Calculated properties

According to rev-vdW-DF2, HfBr* on Si-terminated HfSi(210) (cell axes b < c < a) has a shortest interfacial Hf–Si bond, adsorbate Hf to surface Si of 2.50 angstrom, a shortest adsorbate-surface Hf-Hf bond length of 3.08 angstrom, a shortest interfacial Br–Hf bond, adsorbate Br to surface Hf of 2.90 angstrom and a d(Hf–Br) in the adsorbate of 2.59 angstrom.
According to a mean-field microkinetic model on r2SCAN+rVV10//rev-vdW-DF2 (worse than guessing on published processes), Ru growth on the Ru(10$\bar{1}$5) surface by thermal ALD with Ru(acac)3/O$_{2}$/H$_{2}$ cycles (doses: 10 Pa for 2 s then 100 Pa for 10 s then 100 Pa for 10 s, with 5 s purges, acac: acetylacetonate) (remark: this model missed its lab check; every site acts as a step edge in the model; the precursor already loosens a ligand as it lands; the model has no sink for the precursor's carbon, so any that stays limits growth) has a minimum temperature of the ALD window, scanned from 50 to 400 °C of 100 °C.
At the HSE06 (partly with r2SCAN force constants) + T-matrix and Boltzmann transport level, an In$_{\mathrm{Ga}}$ center in beta-gallium oxide in C2/m (octahedral Ga site, neutral, 1e20 defects/cm³) (remark: the same calculation in r2SCAN missed its lab check; the longest shear waves are probably too slow) shows an avg. phonon-defect scattering rate (ΔM only, f = 1 THz) of 0.035 ns⁻¹.
At the HSE06 ΔSCF on r2SCAN geometries level, As on Ge's site next to F on O's site in rutile GeO2 in P42/mnm (charge 0, atom: Ge with 5 O at 1.82 to 1.87 Å and 1 F at 1.94 Å, 1.9 Å from the defect) (remark: such values missed their lab check) shows a Ge 2p core-level binding energy shift from the defect-free crystal of 0.34 eV.
At the HSE06 hybrid DFT level, an Ir$_{\mathrm{Si}}$ center in β-silicon nitride (remark: spin-orbit coupling matters here, and is left out; less sure for a partly filled d or f shell; the host's gap may be too narrow) shows a transition level ε(+/0) measured from the VBM of 1.62 eV, a transition level ε(+/0) measured down from the CBM of 4.15 eV, a transition level ε(0/-) measured from the VBM of 2.75 eV, a transition level ε(0/-) measured down from the CBM of 3.02 eV, a transition level ε(-/3-) measured from the VBM of 3.96 eV and a transition level ε(-/3-) measured down from the CBM of 1.81 eV.
According to transition-state theory on optB88-vdW//r2SCAN+rVV10, the reaction Ru(dmbd)(CO)3 → Ru(dmbd)(CO)2* + CO* (Ru(dmbd)(CO)3 = tricarbonyl(2,3-dimethylbutadiene)ruthenium) on O-precovered Mo(110) (θ = 0.5 ML, threefold hollows, 2×1 structure) (1.12 nm² cell, gas at 10 Pa) (remark: r2SCAN+rVV10 missed its lab check on sticking probabilities; includes a rearrangement of the surface; the product can fall back, so it assumes a further step that takes 1 s; the product is barely a minimum) has a log10 of the net rate per site in s⁻¹ at 150 °C, ignoring competing reactions of -2.1, a log10 of the net rate per site in s⁻¹ at 250 °C, ignoring competing reactions of -1.5, a log10 of the net rate per site in s⁻¹ at 350 °C, ignoring competing reactions of -2.7 and a log10 of the net rate per site in s⁻¹ at 450 °C, ignoring competing reactions of -4.6.
According to HSE06 ΔSCF, an O atom (bonded to 2 Si at 1.66 to 1.68 Å and 1 Hf at 2.74 Å; 0.8 Å into the amorphous SiO2 from the SiO2/HfO2 interface nearest the channel's lower face) in a stack of Al-doped HfO$_{2}$/SiO$_{2}$ dielectric stack on the (001) surface of silicon (remark: atoms' shifts narrowly missed their lab check; one small model of the interface) has a shift in oxygen 1s binding energy from the average for atoms inside the amorphous SiO$_{2}$ layer atop the channel of 0.88 eV.
At the B2GP-PLYP-D3(BJ)//ωB97X-D3(BJ) level, dissociative ionization of gaseous FeBr(CO)$_{4}$ into Fe(CO)$_{4}$ + Br⁺ + 2 e⁻ by electron impact (remark: not checked against measurements; a ground state's spin is unsure; spin-contaminated) shows a thermodynamic energy threshold E$_{thr}$ at 0 K of 14.42 eV.
According to ωB97M(2)//PBE0-D3(BJ), the gas-phase reaction GaMe2(NEtMe) → GaMe2(NHMe) + C2H4 (remark: not checked against measurements) has a ΔH‡ (298 K), one step of 286.9 kJ mol⁻¹.
According to r2SCAN meta-GGA, interstitial B at the coincidence interface of RuAl(110) with Si-terminated 3C-SiC(111) (one solute atom per 1.64 nm², matched at 13:20 surface cells, rotated by 16.1°, SiC strained by 0.8% and -1.3%) (remark: not checked against measurements; an idealized interface, with no sites tried inside the SiC; the host has moments that may be an artifact; a lower, rearranged form isn't counted; includes a transfer of charge that parted faces wouldn't have) has an interstitial-solute segregation energy to the SiC fracture surface from bulk RuAl (negative for favorable segregation) of -1.47 eV.
At the HSE06 on r2SCAN geometries level, the (0001) intrinsic stacking fault with ...ABABCACA... stacking in GaP (gallium phosphide) in P6$_{3}$mc (repeated every 51 Å) (remark: a shift away from the gap comes only from the repetition) shows a computed band-gap shrinkage of -0.006 eV, a ΔE$_{v}$ relative to the perfect crystal of -0.008 eV and an E$_{CBM}$ − E$_{CBM}$(perfect crystal) of -0.002 eV.
According to r2SCAN meta-GGA, the V_N–H complex in TiN (titanium nitride) in Fm$\bar{3}$m (H next to 6 Ti) (remark: rough, from a coarse k-mesh) has a defect relaxation volume of 0.2 Å³.
At the r2SCAN+rVV10 level, one CH4 molecule in amorphous SiO2 of ordinary density, built by bond switching (at one cell's lowest site, centred 2.83 Å from the nearest atom of the undisturbed glass, closest contact H to O 2.39 Å) (remark: not checked against measurements; the glass is a bond-switching model) shows an E$_{sol}$ (vs. free gas, < 0 if bound) of -0.21 eV and a ΔZPE of dissolution of 0.07 eV.
At the r2SCAN meta-GGA level, SiC (silicon carbide) in P6$_{3}$mc (4H polytype, in uniaxial strain normal to (0001), lateral lattice held) shows a true stress σ at a tensile strain of 16.5% of 47.2 GPa and a true stress σ at a tensile strain of 18% of 45.3 GPa.
According to rev-vdW-DF2, the H-transfer step from adsorbed CH$_{2}$CHCH$_{2}$ to the Ni(111) surface, CH$_{2}$CHCH$_{2}$* → CH$_{2}$CHCH* + H* (remark: not checked against measurements) has an energy change of the surface reaction, each species adsorbed on its own of 0.00 eV.
According to r2SCAN+rVV10, a free-standing (011) film of 8 cation layers cut from polar orthorhombic (Pca21) HfO2 (polar axis c, with 1 × (O replaced by 2 F) on each face per 37 Å² cell) (remark: not checked against measurements; it may have no barrier to the lower form; only metastable) has a polar displacement in the middle of the film as a fraction of the bulk value, along the bulk displacement direction of 37 %, a magnitude of the in-plane cation–anion polar displacement at the film center of 0.102 angstrom and a polar shift of the cation sublattice against the anion sublattice at the slab center, toward the positive face of 0.051 angstrom.
At the optB88-vdW//rev-vdW-DF2 level, the reaction 2 Ni(CH2CHCH2)Cp(g) + 4 SiHCl3(g) → Ni2Si(s) + 3 SiCl4(g) + 2 CpH(g) + 2 CH3CHCH2(g) (remark: this method missed its lab check, putting depositions too far uphill) shows a ΔE$_{el}$ for the reaction of -3.43 eV, a free energy change of the reaction at 200 °C, 1 bar of each gas of -3.80 eV, a free energy change of the reaction at 300 °C, 1 bar of each gas of -3.93 eV and a free energy change of the reaction at 400 °C, 1 bar of each gas of -4.05 eV.
At the rev-vdW-DF2 level, surface decomposition of SiClF* to SiCl* + F* on the Si termination of tetragonal-phase MoSi$_{2}$(112) (remark: this method missed its lab check; the saddle has no imaginary mode on a rigid slab; the surface itself rearranges) shows an activation energy (E$_{a}$) relative to the adsorbed reactant state of 0.68 eV.
According to B2GP-PLYP-D3(BJ)//ωB97X-D3(BJ), e + LuS → Lu+ + S- + e (ion-pair production, gas phase) (remark: not checked against measurements) has a thermodynamic energy threshold E$_{thr}$ at 0 K of 8.39 eV.
At the RPBE on r2SCAN geometries level, a Co$_{\mathrm{Ti}}$ center in RuTi in Pm$\bar{3}$m (remark: not checked against measurements) shows a Co impurity formation energy, referenced to bulk Co and bulk Ti of 2.04 eV.
According to LAK on r2SCAN geometries, an In atom (neighbours O at 2.08, 2.11, 2.17, 2.21, 2.28 and 2.47 Å; nearest metal Zn at 3.15 Å; 5.01 Å from the defect) at an O vacancy (charge +1; the missing O was bonded to 3 Ga; nearest metals Ga at 1.7 Å, Ga at 2.0 Å, Ga at 2.1 Å, Ga at 2.8 Å and Ga at 3.4 Å) in non-crystalline In–Ga–Zn oxide with [In]:[Ga]:[Zn] = 1:4:1 (remark: a learned potential made the glass; this form is never the stable one in HSE06) has a spin-up minus spin-down s-electron count in the atomic PAW sphere of 0.006 electrons, a p-electron spin moment of the atom within its PAW sphere of 0.002 electrons and a d-orbital spin population in the atom's PAW sphere of 0.001 electrons.
According to ωB97M-V/C-PCM//B3LYP-D4, the aqueous cleavage of the Si-Si bond of SiHF2-SiH3 (a cluster model of silicon) by HF2⁻ (3 further explicit waters, etchant at 1 mol/L, associative path) (remark: this method missed its lab check) has a Gibbs free energy of activation ΔG‡ at 25 °C for the greatest climb from the reactants or any previously reached minimum of 66.0 kJ mol⁻¹ and a log10 of the pseudo-first-order Eyring rate constant per bond in s⁻¹ at 25 °C and 1 mol/L etchant of 1.2.
At the PBE0-D3(BJ)//ωB97X-D3(BJ) level, the gas-phase reaction Hf(N(CH3)2)3Cp + SiH3NHSiH3 → Hf(N(SiH3)2)(N(CH3)2)2Cp + HN(CH3)2 (second reactant: a molecular model of an imide bridge; surface modeled: silicon nitride) (remark: not checked against measurements) shows a ΔH$_{r}$(T = 298 K) of -38.9 kJ mol⁻¹.
At the r2SCAN meta-GGA level, an O atom (bonded to 3 In and 1 Zn; 3.06 Å from the defect) at an O vacancy holding two H (charge 0; as two H on metals; the missing O was bonded to 2 In and 2 Zn; nearest metals In at 2.2 Å, In at 2.2 Å, Zn at 2.6 Å, Zn at 3.1 Å and In at 3.7 Å) in non-crystalline In–Ga–Zn oxide with [In]:[Ga]:[Zn] = 2:1:2 (remark: such values missed their lab check; a learned potential made the glass) shows an electric quadrupole coupling constant C_Q of the O-17 nucleus of -1.73 MHz and a quadrupolar asymmetry parameter η$_{Q}$ of 0.56.
According to RPBE + defect scattering theory, a Cl$_{\mathrm{i}}$ center in PdAl in P2$_{1}$3 (remark: not checked against measurements; a host atom left its site as it relaxed) has a residual resistivity increase per at.% of defects, dilute limit of 56.9 μΩ cm per at.%.
According to ωB97X-D3(BJ), gaseous SeHI⁺ (doublet, cation of: hydridoiodoselenium) has a Hirshfeld atomic charge of Se of 0.43 e, a Hirshfeld atomic charge of H of 0.12 e, a Hirshfeld atomic charge of I of 0.45 e, a Hirshfeld spin population ρ$_{spin}$(Se) of 0.57, a Hirshfeld spin population ρ$_{spin}$(H) of 0.01 and a Hirshfeld spin population ρ$_{spin}$(I) of 0.42.
According to HSE06 on r2SCAN geometries, a Zn atom (bonded to 5 O; to 6 O without the defect; 2.35 Å from the defect) at an O vacancy (charge +2; the missing O was bonded to 1 In, 2 Ga and 1 Zn; nearest metals In at 2.3 Å, Zn at 2.3 Å, Ga at 2.4 Å, Ga at 2.7 Å and Ga at 2.9 Å) in non-crystalline InGaZnO$_{4}$ (remark: such values missed their lab check; a learned potential made the glass; includes a lasting rearrangement of the glass) has a ⁶⁷Zn quadrupolar coupling constant C_Q of 15.6 MHz.
According to r2SCAN-D4//ωB97X-D3(BJ), the gas-phase dissociation GeMe2(NH2)2 → GeMe2(NH2) + NH2 (remark: not checked against measurements) has a dissociation energy at 0 K of 3.46 eV.
According to r2SCAN+rVV10, an inhibitor layer of benzotriazole (bound by benzotriazole → C6H4N3* + ½ H2) on clean Cu(111) surface (1.48 nm² cell, 0.7 molecules per nm²) has a mean nitrogen-copper bond length to the surface of 2.04 angstrom, an average Bader charge on each molecule's largest adsorbed fragment of -0.61 e and a μ$_{cell}$(inhibited) − μ$_{cell}$(uninhibited), positive for the positive end outward of 0.38 e Å.
At the r2SCAN meta-GGA level, H interstitial in amorphous Ga-Zn-O (Ga:Zn = 1:1) (charge -1, with H bonded to Ga at 1.63 Å, Zn at 2.19 Å, and 2.50 Å from the nearest O) (remark: a learned potential made the glass; this method's wavenumbers just missed their lab check) shows a highest harmonic vibrational frequency of H of 1616 cm^-1 and a Bader charge on H of -0.47 e.
According to ωB97M-V/SMD//B3LYP-D4, the first intermediate of Si–O bond scission in Si(OSiH$_{3}$)(OH)$_{2}$-OSiH$_{3}$ (SiO$_{2}$ cluster model) by H$_{3}$PO$_{4}$ in water (3 further explicit waters, etchant at 1 mol/L, associative path; at this point: adduct) has a WBI of the Si–O bond to the leaving group of 0.67, a partial charge on the central Si from IAO population analysis of 1.87 e and an IAO partial charge of the leaving oxygen atom of -1.02 e.
At the r2SCAN-D4/SMD//B3LYP-D4 level, HF-mediated Ge–O bond scission in the GeO$_{2}$ model cluster Ge(OH)F$_{2}$-OGe(OH)$_{3}$ in water (3 further explicit waters, etchant at 1 mol/L, associative path) (remark: this method missed its lab check) shows a Δ‡G at 25 °C (greatest increase from the reactants or any preceding local minimum, counting those off the path) of 38.6 kJ mol⁻¹ and a log10 of the pseudo-first-order Eyring rate constant per bond in s⁻¹ at 25 °C and 1 mol/L etchant of 6.0.